| Compound | Symmetry | System | Theory | Remark | Result |
|---|---|---|---|---|---|
| germanium-doped GaP (F-43m) with a dopant concentration of 3.9×10²⁰ atoms/cm³ (1.56% of the gallium replaced) | - | neutral dopants in a periodic supercell, undoped r2SCAN lattice parameters, without SOC | TASK on r2SCAN geometries | not checked against measurements; its carriers are neither clearly free nor bound | energy of the L-point electron valley measured from the conduction-band edge, without doping 0.232 eV; energy of the zone-centre electron valley measured from the conduction-band edge, without doping 0.797 eV |
| amorphous indium gallium zinc oxide with an atomic ratio of In:Ga:Zn = 3:1:1 | - | Ga atom (bonded to 4 O; 3.31 Å from the defect) at an O vacancy holding one H (charge -1; as H on metal; the missing O was bonded to 2 In and 2 Zn; nearest metals Zn at 1.7 Å, Zn at 1.9 Å, In at 2.4 Å, Zn at 2.5 Å and Ga at 3.2 Å) | r²SCAN | not checked against measurements; a learned potential made the glass; it may ionize in a larger cell; metals trap two of the electrons, and in HSE06 such forms are almost never as stable as charge +1; includes a lasting rearrangement of the glass; without the cell's charged background, about 0.2 eV higher per unit of positive charge; with the core hole its sign may differ | Ga 1s binding energy shift without final-state effects, relative to the Ga average in the defect-free film 0.01 eV; Ga 1s binding energy shift in the initial-state approximation, relative to the same atom without the defect 0.00 eV |
| clean monoclinic HfO2(001) substrate after H2O2 adsorption | - | coverage 0.95 per nm², reacted: split into O2H (on Hf) and H (on O), 1 O-H bond opened | r2SCAN+rVV10 | the surface is metastable, as it has a lower form; other products may be lower | adsorption energy of the reacted state relative to the gas-phase molecule (negative if exothermic) -3.33 eV |
| Fd-3m diamond doped to a level of 5.5×10²¹/cm³ by replacing 3.12% of its C with Te | - | ordered doping, neutral 3m-symmetry centers, lattice parameters constrained to undoped r2SCAN values, excluding spin-orbit coupling | r²SCAN | not checked against measurements; another form is close in energy, and other methods may prefer it; its carriers are neither clearly free nor bound | average energy of the Te p-derived conduction-band level, referenced to the valence band maximum 5.09 eV; bottom of the Te p level in the conduction band (above the valence band edge) 4.80 eV; upper edge of the Te p states within the conduction band, referred to the VBM 5.59 eV; occupancy of the Te-derived p level in the CB 0.0 %; share on Te of the Te p level in the conduction band 32 % |
| a single Mn adatom on Al(111) | - | unreacted with the surface | GGA-PBEsol | the same calculation in r2SCAN+rVV10 missed its lab check | E_bind vs. free atom (> 0 if bound) 2.51 eV |
| OH-terminated amorphous InGaZnO4 (6.9 OH nm⁻²) | - | band of the scissor of SiH2 bonded to two O (mixed with the bend of OH bonded to Ga and In; one mode per cell) at the reacting site after the step O-SiH2(NEt2)* + H2O → O-SiH2(OH)* + HNEt2 (earlier: SiH2(NEt2)2 binds at O-H and loses NEt2 as HNEt2), 1.2 nm² surface cell | r2SCAN+rVV10 | such values missed their lab check in r2SCAN+rVV10; one small patch, and a learned potential made the glass; the product may have lower forms | wave number (harmonic) 1031 1/cm; harmonic wavenumber after deuteration (H → D) 753 1/cm |
| amorphous In-Ga oxide (In:Ga = 1:2) | - | In atom (bonded to 5 O; 3.42 Å from the defect) at an O vacancy holding one H (charge -1; as H on metal; the missing O was bonded to 2 In and 1 Ga; nearest metals In at 1.6 Å, Ga at 1.8 Å, In at 2.5 Å, Ga at 3.1 Å and Ga at 3.3 Å) | HSE06 on r2SCAN geometries | such values missed their lab check, which had only other elements; a learned potential made the glass; metals trap two of the electrons, and in HSE06 such forms are almost never as stable as charge +1 | QCC C_Q for In-115 -236 MHz |
| 2-atom Fe cluster on TiN(111) terminated by a complete NH layer at the positions of the next N layer | - | - | r2SCAN+rVV10 | an idealized termination; this method missed its lab check; reactions weren't searched for, so a lower one may exist | relative energy of the surface-bond-cleaving geometry versus the lowest-lying intact geometry -1.34 eV |
| beta-Si3N4 | P63/m | As on Si's site, charge -3, As relaxed off the site, like an interstitial beside a vacancy | HSE | - | shortest As–N distance among the neighbors of As and of its initial site 1.93 Å; radial force constant for the shortest As–N contact (counting N atoms neighbouring As or its unrelaxed site) 13.2 eV/Å²; d(As–N) for the 2nd closest N neighboring As or its starting site 1.95 Å; As–N stretching force constant for the 2nd nearest N atom among the neighbors of As and of its initial site 8.6 eV/Å²; shortest As–Si distance among the neighbors of As and of its initial site 2.43 Å; radial force constant for the shortest As–Si contact (counting Si atoms neighbouring As or its unrelaxed site) 3.3 eV/Å² |
| amorphous ternary oxide containing indium and gallium in a mole ratio of 3 to 1 | - | In atom (bonded to 7 O; to 6 O without the defect; 2.42 Å from the defect) at interstitial H (charge -1; as a hydroxyl; nearest metals In at 2.4 Å, Ga at 2.6 Å, In at 2.6 Å, In at 2.7 Å and In at 2.8 Å) | LAK on r2SCAN geometries | such values missed their lab check, which had only other elements; a learned potential made the glass; it may ionize in a larger cell; metals trap two of the electrons, and in HSE06 such forms are almost never as stable as charge +1 | QCC C_Q for In-115 104 MHz |
| the reaction CH2C(O)CHC(CH2)O* + O* → CH2C(O)CHC(CH)O* + OH* on Pt(111) | - | - | r2SCAN+rVV10//rev-vdW-DF2 | not checked against measurements | reaction energy for separately adsorbed reactants and products 0.31 eV |
| bare ruthenium (0001) substrate | - | band of the symmetric Ru-C stretch of CH3 bonded to three Ru (one mode per cell) at the reacting site after the step SiMe3* → SiMe2* + Me* (earlier: SiMe3(NMe2) dissociates at its bond to NMe2), 1.0 nm² surface cell | GGA-PBEsol | not checked against measurements; the product may have lower forms | IR intensity per cell with the field normal to the surface 0.0 km/mol |
| reaction of H2PO4⁻(aq) with the low-k SiOCH model cluster Si(CH3)2(OH)-OSi(OH)3 that cleaves the Si–O bond | - | microsolvated by 3 extra waters, 1 mol/L etchant, associative route | r2SCAN-D4/SMD//B3LYP-D4 | this method missed its lab check; a lower path may exist | Gibbs free energy barrier at 25 °C (largest rise from the reactants or any preceding minimum) 103.0 kJ/mol; log10 of the pseudo-first-order Eyring rate constant per bond in s⁻¹ at 25 °C and 1 mol/L etchant -5.2 |
| elementary step *HCOOH → *CHOH + *O on Ir(211) in the presence of 1.6 adsorbed MeCp per nm² | - | supercell area of 1.82 nm² | harmonic transition-state theory on r2SCAN+rVV10//rev-vdW-DF2 | the same calculation in rev-vdW-DF2 missed its lab check on clean surfaces' barriers; any barrier to entering the layer is left out | common logarithm of the reaction probability per surface collision from the gas phase at 300 °C, layer blocking not included 0.0 |
| H interstitial in amorphous In-Al-Zn-O (In:Al:Zn = 3:1:2) | - | mean of the values at the individual sites | HSE06 (relaxed in HSE06) | a learned potential made the glass; not checked against measurements; leaves out levels buried in the valence band, so may be too shallow; some of its traps are shallow in r2SCAN, and may ionise in a larger cell | filled Kohn-Sham defect level relative to the conduction band minimum, charge -1, as a hydroxyl beside two trapped electrons -0.87 eV |
| AlN in the flat-layer P6_3/mmc-type hexagonal structure (planarity imposed), with Mg on 37.5% and Mo on 12.5% of cation sites | - | 0 GPa, Al24Mg18Mo6N48 quasirandom supercell, single configuration | GGA-PBEsol | not checked against measurements | a-axis lattice constant 3.420 Å; cell length c 4.280 Å |
| bixbyite indium(III) oxide | Ia-3 | defect pair of a zinc-on-indium substitution and a nitrogen-on-oxygen substitution, charge +3, spin 1/2, on the In site with 6 O at a mean 2.19 Å, about C1 symmetry, nucleus: In with 6 O at 2.12 to 2.31 Å, 3.39 Å from the atom with the most spin | PBEsol on HSE06 geometries | - | e²Qq/h of ¹¹⁵In 169 MHz; integrated spin magnetization in the atom's Voronoi volume 0.009 electrons |
| amorphous ternary oxide containing indium and zinc in a mole ratio of 2 to 1 | - | In atom (with a share of the trapped electrons; neighbours O at 2.11, 2.17, 2.20, 2.27 and 2.34 Å; nearest metal In at 2.87 Å; 2.09 Å from the defect) at an O vacancy (charge 0; the missing O was bonded to 3 In; nearest metals In at 1.7 Å, In at 2.1 Å, In at 3.4 Å, In at 3.6 Å and In at 3.8 Å) | r²SCAN | not checked against measurements; a learned potential made the glass; it may ionize in a larger cell; with the core hole its sign may differ | In 1s binding energy shift without final-state effects, relative to the In average in the defect-free film -0.07 eV; In 1s binding energy shift in the initial-state approximation, relative to the same atom without the defect 0.24 eV |
| amorphous indium gallium zinc oxide with an atomic ratio of In:Ga:Zn = 1:2:1 | - | Ga atom (bonded to 4 O; 2.45 Å from the defect) at interstitial H (charge +1; as a hydroxyl; nearest metals Ga at 2.4 Å, Ga at 2.5 Å, In at 2.6 Å, Ga at 2.7 Å and In at 3.0 Å) | r²SCAN | such values missed their lab check; a learned potential made the glass | ⁷¹Ga C_Q 30.7 MHz; quadrupole asymmetry parameter η 0.04 |
| interstitial W atom in a-SiOₓ (x = 1.5) | - | charge state +1, averaged over cells | HSE06 on r2SCAN geometries | not checked against measurements; the glass is a bond-switching model | diffusion barrier for 10 Å of travel starting at the global-minimum site 2.77 eV |
| Hf0.5Zr0.5O2:(La,Mo) in the polar Pca2₁ phase, on 12.5% and 6.25% of cation sites respectively | - | 0 GPa, Hf13Zr13La4Mo2O64 quasirandom supercell, single configuration, single domain, 1-axis on the long axis, 3-axis on the polarization vector as defined from cubic fluorite | HSE | not checked against measurements; the polar phase is strongly distorted | clamped-film piezoelectric coefficient d33,f along c -10.15 pm/V |
| V_O+N near the SiO2-on-Si(001) interface (model 3) | - | 0.3 Å from interface 1 on the Si side | TASK | one site in one model; a metastable level in HSE06; the same calculation in HSE06 missed its lab check | ε(0/-1) − E_VBM, Si 0.15 eV |
| SiCl3N(CH3)2 adsorbed on the Si/Ti-terminated Ti5Si3(0001) surface | - | - | optB88-vdW//rev-vdW-DF2 | the same calculation in rev-vdW-DF2 missed its lab check on binding energies; the program warned about an electronic state; some starts fell apart, so it may be short-lived | Gibbs adsorption energy within the harmonic approximation at 200 °C and 10 Pa 0.31 eV; Gibbs adsorption energy within the harmonic approximation at 300 °C and 10 Pa 0.61 eV; Gibbs adsorption energy within the harmonic approximation at 400 °C and 10 Pa 0.90 eV |
| hexagonal vanadium aluminum carbide | P63/mmc | vacancy-mediated tantalum diffusion, substitutional on the Al site, paired with V_Al | optB86b-vdW on r2SCAN geometries | not checked against measurements; activation energies built on it missed their lab check | migration barrier within the (001) plane 1.18 eV; highest saddle-point energy for solute jumps, relative to the most stable solute–vacancy pair 1.18 eV |